Calculated properties

Calculations on C2N2S (Cmcm) with r²SCAN+D4 yield a crystal density of 1.47 g/cm^3 and an energy relative to the most stable decomposition products of 666 meV/atom.
With r²SCAN+rVV10, we obtain for tetragonal Ba₂AsCl (I4₁/amd) a crystal density of 4.47 g/cm^3, an energy relative to the most stable decomposition products of -16 meV/atom and a cohesion energy of 4.24 eV/atom.